Calculated properties

DFT (r2SCAN) predicts that a neutral P-on-As antisite in Al6NP4As [Pm] (48-atom cell, from the pure elements) has a formation enthalpy of -0.4 eV.
DFT (LDA) predicts that a neutral F interstitial in NaFeAlH6 [P312] (72-atom cell, from the pure elements) (remark: doubtful: it includes the strain energy of another functional's geometry) has a formation enthalpy of -3.8 eV.
DFT (PBEsol) predicts that a neutral P vacancy (site 2 of 3) in Ga6Al2P3As5 [Pm] (32-atom cell, from the pure elements) has a formation enthalpy of 3.3 eV.
DFT (PBEsol) predicts that a v_Zn⁰ center (site 4 of 5) in Mg₃Zn₅O₈ [R3m] (48-atom simulation cell, with respect to the elemental phases) has a formation enthalpy of 5.5 eV.
PET-MAD-S 1.6 (machine-learned potential) gives a v_Na⁰ center in NaBe₄As₃ [R3̄m] (32-atom simulation cell, with respect to the elemental phases) a formation enthalpy of 2.1 eV.
SevenNet-0 (machine-learned potential) gives a v_Pd⁰ center (site 4 of 5) in NbPd₁₄Al [P4/mmm] (32-atom simulation cell, with respect to the elemental phases) a formation enthalpy of 0.9 eV.
hybrid DFT (HSE06) gives a v_S⁰ center (site 1 of 5) in Pb₁₀S₉Se [C2/m] (40-atom simulation cell, with respect to the elemental phases) a formation enthalpy of 2.2 eV.
HSE06+D3(BJ) predicts that a S_Te⁰ center (site 1 of 3) in In₈Te₃Se₄S [Pm] (32-atom simulation cell, with respect to the elemental phases) (remark: doubtful: it includes the strain energy of another functional's geometry) has a formation enthalpy of -0.5 eV.
mBEEF gives a v_Pd⁰ center (6-fold site) in PdAgO₂ [P2/m] (24-atom simulation cell, with respect to the elemental phases) (remark: doubtful: it includes the strain energy of another functional's geometry) a formation enthalpy of 4.3 eV.
hybrid DFT (HSE06) gives an Oᵢ⁰ center in In₄AlN₂As₃ [P1] (30-atom simulation cell, with respect to the elemental phases) (remark: doubtful: it includes the strain energy of another functional's geometry) a formation enthalpy of -1.6 eV.
DFT (PBEsol) gives a v_Hg⁰ center (site 2 of 3) in Hg₃Zn₃Se₂Te₄ [Pmm2] (24-atom simulation cell, with respect to the elemental phases) a formation enthalpy of 1.1 eV.
SOGGA predicts that a neutral K vacancy (site 2 of 2) in K4Hf5O12 [P-3m1] (42-atom cell, from the pure elements) (remark: doubtful: it includes the strain energy of another functional's geometry) has a formation enthalpy of 4.4 eV.
DFT (r2SCAN) predicts that a Va_Co⁰ center in V₆RhCo [Pm3̄] (32-atom simulation cell, with respect to the elemental phases) has a formation enthalpy of 3.8 eV.
DFT (LDA) predicts that a Sc_In⁰ center in ScCo₂In [P4/mmm] (32-atom simulation cell, with respect to the elemental phases) (remark: doubtful: it includes the strain energy of another functional's geometry) has a formation enthalpy of -0.5 eV.
SevenNet-l3i5 (machine-learned potential) gives a neutral Sn-on-Ag antisite in MgAgSn [F-43m] (24-atom cell, from the pure elements) a formation enthalpy of 0.5 eV.
hybrid DFT (HSE06) gives a neutral Nb-on-Ta antisite (site 1 of 2) in Ta2NbV3N6 [P-6] (36-atom cell, from the pure elements) (remark: doubtful: it includes the strain energy of another functional's geometry) a formation enthalpy of 0.1 eV.